Computed values

TiMo₆ [Fmmm, no. 69] (-0.8% biaxial strain parallel to (010)) was studied in EAM (force field), where its energy relative to the unstrained cell equals 2.693 meV/atom and its mean in-plane stress, positive in tension equals -3.448 GPa.